formula & symmetry & theory & density of states within about 0.2 eV of the Fermi level [states/eV per atom] \\
\hline
Pt$_7$Zr & Fm$\bar{3}$m, No. 225 & v2-sregTM & 0.994 \\